First-principles data

γ-GaSe, nanosheet, 1 layer; r²SCAN+D3(BJ); electron affinity: 3.6 eV; vs experimental value: GaSe (phase not stated): electron affinity = 3.35 eV
NaLi2PS4 in I-4, no. 82, tellurium dopant on a sulfur site (TeS), 1 in 16; HSE06@PBE; theoretical widest gap near the Fermi level: 2.766 eV; theoretical gap between filled and empty levels: 2.766 eV
In6P4SbAs in C2; HSE06+D3(BJ) (remark: doubtful: it includes the strain energy of another functional's geometry); energy of mixing from In3P2As and In3P2Sb in the C2221 structure: 5.028 meV/atom
CsRbPdBr5Cl in Imm2; PET-OMAD-S+D3(BJ) (machine-learned potential); transverse speed of sound in a polycrystal: 1.428 km/s; elastic Debye temperature: 155.2 K
Fe4AlGeO8 in F-43m; r2SCAN; density of states within about 0.4 eV of the Fermi level: 0.395 states/eV per atom; spin polarisation near the Fermi level: -99.99 %; largest spin moment on one atom: 3.785 μB
TaNbN2 in Imm2, no. 44, (100) slab, 4.4 Å film; PBE; work function: 4.0 eV
Ge2InSbTe5 in P3m1, no. 156, neutral vacant germanium site (VGe) (site 2 of 2), 36-atom cell, from the pure elements; r2SCAN (remark: doubtful: it includes the strain energy of another functional's geometry); formation energy: 0.5 eV
B19 TiAu, (110) slab, 7.3 Å film; PBEsol; net magnetic moment: 0.4 μB/atom
CaSO4 in F-43m, no. 216, (110) slab, 6.0 Å film; PBE+D4; ionization energy: 7.4 eV
Ba2FeTaO6 in P4/mmm, no. 123; PBE (remark: doubtful: the average over energy may be far from the value at the Fermi level itself, and can even change the other way); density of states within about 0.4 eV of the Fermi level: 0.193 states/eV per atom; spin polarisation near the Fermi level: -47.46 %
BaSrZrSnO6 in F-43m, no. 216; PBE; volume: 15 Å³/atom
AgAl3, (11-20)-oriented film, about 10 Å thick, with Mg for the outermost Ag; PBEsol; mean distance to the nearest neighbour: 2.745 Å; height between the outermost atoms: 8.940 Å; distance from a replaced site to the nearest atom of the rest of the film: 2.805 Å